Calculated properties

With DFT-PBEsol, we obtain for SrAuSn (P4/nmm) (remark: without LO-TO splitting) a highest-frequency Γ mode without LO–TO splitting of 138 1/cm.
Calculations on MgCdHgZnTe4 (Pm) with HSE12 yield a calculated band-gap energy of 1.82 eV.
With DFT-r2SCAN, we obtain for Cd2STe (P3m1) a crystal density of 5.308 g cm⁻³, an avg. NN distance rNN of 2.643 Å, an a of 4.399 Å, a cell parameter along the c axis of 14.35 Å and an average of the 4 shortest interatomic distances from the Cd site of 2.699 Å.
Calculations on Ag4Pd2GaAl (P-6m2) with LAK (remark: doubtful: it includes the strain energy of another functional's geometry) yield a ΔEf of -0.10 eV atom⁻¹.